HSE06 predicts that AuTeO$_{4}$ (P2$_{1}$/c, no. 14) has a magnitude of the largest Au magnetic moment within atomic spheres of 0.48 μ_B.